[r²SCAN+D3(BJ)-ATM] Ag₄CaP₂ (Cmmm), +1.6% biaxial strain in the (001) plane: density of states within about 0.2 eV of the Fermi level = 0.246 states/eV per atom, energy relative to the unstrained cell = 3.660 meV/atom, mean in-plane stress, positive in tension = 1.976 GPa
[BEEF-vdW] NiTa₃ (Pm3̄n): Poisson's ratio (Hill average) = 0.294, longitudinal speed of sound in a polycrystal = 4.679 km/s, transverse speed of sound in a polycrystal = 2.527 km/s, elastic Debye temperature = 329.0 K